When Sn_Al (next to 12 Al) in Al7Ni (space group Fm-3m) (1 in 28) is calculated with MS-PBEl, the DOS near EF (about ±0.4 eV) is 0.405 states/eV per atom.
When Ni_Al (5-fold site) in Ag2Al3La2 (space group C2/m) (1 in 12) is calculated with r²SCAN, the DOS near EF (about ±0.4 eV) is 0.597 states/eV per atom.
When V_Ag (q = 0) (site 2 of 5) in Ag5In3 (space group P3m1) (32-atom cell) is calculated with r²SCAN+rVV10, the DOS near EF (about ±0.4 eV) is 0.323 states/eV per atom.
We ran GAM on Vac_V (q = 0) (site 1 of 4) in Ta3TiV8 (space group P3m1) (36-atom cell) and found that its DOS near EF (about ±0.4 eV) is 1.374 states/eV per atom.
We ran r²SCAN on V_Co (q = 0) in B2CeCo3 (space group P6/mmm) (36-atom cell) and found that its DOS near EF (about ±0.4 eV) is 0.762 states/eV per atom.
We ran HSE06 on In_Si (site 4 of 7) in C7GeSi7Sn (space group P3m1) (1 in 21) and found that its DOS near EF (about ±0.4 eV) is 0.051 states/eV per atom.
We ran PBEsol on Cd_Ti in A15 PtTi3 (8.33% Cd) and found that its DOS near EF (about ±0.4 eV) is 1.140 states/eV per atom.
When O_N (site 2 of 2) in Mo4N3 (space group Imm2) (16.7% O) is calculated with HSE06, the DOS near EF (about ±0.4 eV) is 0.290 states/eV per atom.